Calculated properties

compound  space group  system  theory  result
TlPbI3  Cmcm  -  HSE06  high-frequency dielectric constant 5.99; refractive index 2.45; Δn 0.134; optical reflectivity at photon energies below Eg 0.176; electronic polarizability 30.3 Å³ per formula unit
VO2F  Pnma  at 600 K  r²SCAN+rVV10  frequency at 50% cumulative lattice thermal conductivity for 100 nm grains 106 cm⁻¹; frequency at 90% cumulative lattice thermal conductivity for 100 nm grains 671 cm⁻¹
RbScS2  R-3m  -  r²SCAN  static k value 13.1
LiBiF6  R-3  -  r²SCAN  energy above hull (E_hull) 0.0 meV atom⁻¹; cohesive energy per atom 3.50 eV per atom; density ρ 5.18 g/cc; E_form (SOC) -2.290 eV per atom